First-principles data

With PBE+U, we obtain for Ba2Sr2Mn2O7 in P21/c a highest spin moment of any atom of 3.810 μ_B.

With DFT (PBE), we obtain for O3-LiNiO2 (+1.5% biaxial strain in the (0001) plane) a magnetization M of 0.25 μB per atom.